Calculations on a sheet of SnGeTe2Se2 with DFT-PBE (remark: doubtful: it includes the strain energy of another functional's geometry) yield a formation energy per atom of -0.06 eV/atom.